NbTaV in Imma was studied in LDA (remark: doubtful: it includes the strain energy of another functional's geometry), where its enthalpy of mixing ΔH_mix from the Fd-3m end members NbV₂ and NbTa₂ equals 11.82 meV atom⁻¹.